Simulation summary

Q: What does PBEsol give for trigonal C3MoTa2 in #164?
A: The V/N is 11 Å³/atom.